DFT results

* pristine Ir(111), ordered monolayer of the alcohol C10H5F17O (R-OH → RO* + ½ H2, R = 1H,1H,2H,2H-perfluorodecyl), coverage 3.14 molecules nm⁻², 2 per surface cell: rev-vdW-DF2 (remark: this kind of calculation missed its lab check) monolayer thickness (from the uncoated surface's top atom to the molecules', not counting H) 12.7 Å
* SiH3N(CH3)2* → SiH2N(CH3)2* + H* on Si-terminated C54-TiSi2(111) with 5.9 I/nm² preadsorbed, surface cell area 1.36 nm²: harmonic transition-state theory on RPBE//rev-vdW-DF2 (remark: an adsorbed state may be short-lived; the layer has a lower arrangement that the search missed; the saddle has no imaginary mode on a rigid slab; the surface itself rearranges; may be too fast, as any rise to the separated fragments isn't counted; the reactant is unbound in this method, so this means little) log10 of the forward rate constant in s⁻¹ (200 °C) -10.1, log10 of the forward rate constant in s⁻¹ (300 °C) -6.7, log10 of the forward rate constant in s⁻¹ (400 °C) -4.3
* InGaZnO4 (amorphous, surface OH: 6.9 nm⁻²), band of the Si-H stretch of SiH2 bonded to N and O (the lower in wavenumber of 2 such; one mode per cell) at the reacting site before the step O-SiH2(NHtBu)* + H2O → O-SiH2(OH)* + tBuNH2 (earlier: SiH2(NHtBu)2 binds at O-H and loses NHtBu as tBuNH2), cell area 1.2 nm²: r2SCAN+rVV10 (remark: one small patch, and a learned potential made the glass) mean length of the stretching bonds 1.493 Å, Cartesian force constant between the bond's two atoms (along the bond) 15.3 eV/Å²
* a-In–Ga–Zn–O with cation ratio In:Ga:Zn = 2:1:3, Zn atom (bonded to 4 O; 1.74 Å from the defect) at an O vacancy with two H 3.6 and 3.9 Å away (charge +2; as one H on metal and a hydroxyl; the missing O was bonded to 1 In and 3 Zn; the metals nearest to the vacant site are Zn at 1.7 Å, Zn at 2.2 Å, Zn at 2.2 Å, In at 2.5 Å and Zn at 3.0 Å): r2SCAN meta-GGA (remark: such values missed their lab check; a learned potential made the glass) quadrupole coupling C_Q of ⁶⁷Zn 19.9 MHz, field-gradient asymmetry η 0.61